DFT results

Task: estimate the DFT (r2SCAN) result for B2 cesium auride (P = 2 GPa).
Answer: computed smallest direct gap 1.552 eV

Task: estimate the PET-OMat-S (machine-learned potential) result for TaNbCo6 in P-6m2 (-1.2% uniaxial strain along [0001]).
Answer: energy relative to the unstrained cell 1.729 meV/atom and uniaxial stress, positive in tension -3.933 GPa

Q: What does DFT (LDA) give for ordered WS1.75Se0.25 in P3m1 (+1% isotropic strain within the (0001) plane)?
A: The hole mass (harmonic mean over directions) is 0.756 m_e.

Task: estimate the DFT (LDA) result for Ti3Co3GeSi2 in P-62m.
Answer: computed band gap 0.0 eV

Q: What does DFT-PBEsol give for PdNi in P-6m2 (+1.5% isotropic strain within the (10-10) plane)?
A: The density of states within about 0.2 eV of the Fermi level is 1.970 states/eV per atom, the mean Fermi velocity is 2.183 10⁵ m/s, the spin polarisation near the Fermi level is -80.78 %, the largest spin moment on one atom is 0.852 μB, the energy relative to the unstrained cell is 5.132 meV/atom and the mean in-plane stress, positive in tension is 4.202 GPa.

Q: What does DFT-PBE give for a 2D sheet of HfZrSiGeTe8 (ε = +2% along the shortest lattice translation, zero transverse strain)?
A: The mean electron effective mass is 0.36 m_e.

Task: estimate the PBE+D3(BJ) result for InAlAsBi in R3m.
Answer: computed band gap 0.0 eV

Q: What does DFT-PBE give for InAlS3 in P63/mmc?
A: The mean electron effective mass is 0.15 m_e.